Calculated properties

At the DFT-r2SCAN level, triclinic RhGa7ZnAg7Te4S12 [P1, no. 1] shows a mean atomic volume of 22.9 Å3/atom.
According to DFT-r2SCAN, a neutral S monovacancy in tetragonal ThCuLuS4 [P4122, no. 91] (S-rich) has a formation energy of 3.85 eV.
At the DFT-r2SCAN level, the (100) surface of SrCa2Ti2O7 [Cmc21] shows an E_vac − E_VBM of 4.66 eV.
At the DFT-r2SCAN level, cubic PtSbPo [P213, no. 198] shows a net magnetization of 0.00 Bohr magnetons per atom.
According to DFT-r2SCAN, a (010)-oriented surface of orthorhombic Nb5Ru3O16 [Cmm2, no. 35] has a specific surface energy of 0.96 J/m².
At the r²SCAN+D4 level, ZrAs3 [P21/m] (no spin) shows a ΔEf of -0.68 eV/atom.
At the r²SCAN+rVV10 level, a (10-13)-oriented surface of trigonal CuBiSI2 [P3m1, no. 156] shows a specific surface energy of 0.29 J/m².
At the r²SCAN+rVV10 level, a (21-30)-oriented surface of hexagonal SnZnRu2 [P63/mmc, no. 194] shows a work function of 4.59 eV.
According to the study of a defect (r²SCAN+rVV10, against HSE06's band edges), a Li dopant on a Mg site in chalcopyrite SnMgAs2 [I-42d, no. 122] has a defect formation energy for a midgap Fermi level, minimized over the allowed atomic chemical potentials of 0.58 eV.
According to BEEF-vdW, L12 Ga3Sc has a crystal density of 5.95 g/cm3 and a density of states at the Fermi level of 0.49 per eV per atom.
According to DFT-r2SCAN, trigonal Au2Ag7 [P-31m, no. 162] has a net magnetization of 0.00 Bohr magnetons per atom.
At the DFT-r2SCAN level, monoclinic ordered ScGa0.5Al0.5Te3 [P21/m, no. 11] shows a mean atomic volume of 32.8 Å3/atom.